monoclinic Ag2ZrTe3 (No. 12) / Boltzmann equation in the hybrid HSE06 / share of the lattice thermal conductivity that is tunnelling between modes at 300 K by the Boltzmann equation in HSE06: 12.53 % / ratio of the best direction's lattice thermal conductivity to the worst's at 300 K by the Boltzmann equation in HSE06: 1.93 / lattice thermal conductivity in its worst direction at 300 K by the Boltzmann equation in HSE06: 0.59 W/(m K) / mean width of the phonons, as a share of their frequency, at 300 K by the Boltzmann equation in HSE06: 5.12 % / mean lattice thermal conductivity in HSE06 at 300 K: 0.889 W/(m K)
orthorhombic RbSbTeO6 (No. 74) / Boltzmann equation in the hybrid HSE06 / share of the lattice thermal conductivity that is tunnelling between modes at 300 K by the Boltzmann equation in HSE06: 10.17 % / ratio of the best direction's lattice thermal conductivity to the worst's at 300 K by the Boltzmann equation in HSE06: 1.09 / lattice thermal conductivity in its worst direction at 300 K by the Boltzmann equation in HSE06: 3.73 W/(m K) / mean width of the phonons, as a share of their frequency, in HSE06 at 300 K: 2.2 % / mean lattice thermal conductivity in HSE06 at 300 K: 3.86 W/(m K)
elpasolite Rb2NaCrF6 / Boltzmann equation in the hybrid HSE06 / share of the lattice thermal conductivity that is tunnelling between modes at 300 K by the Boltzmann equation in HSE06: 9.52 % / mean width of the phonons, as a share of their frequency, at 300 K by the Boltzmann equation in HSE06: 4.58 %
tetragonal BeAl2SiN4 (No. 121) / Boltzmann equation in the hybrid HSE06 / share of the lattice thermal conductivity that is tunnelling between modes at 300 K by the Boltzmann equation in HSE06: 0.24 % / ratio of the best direction's lattice thermal conductivity to the worst's at 300 K by the Boltzmann equation in HSE06: 1.18 / lattice thermal conductivity in its worst direction at 300 K by the Boltzmann equation in HSE06: 107.74 W/(m K) / mean width of the phonons, as a share of their frequency, in HSE06 at 300 K: 0.2 % / mean lattice thermal conductivity at 300 K by the Boltzmann equation in HSE06: 114.08 W/(m K)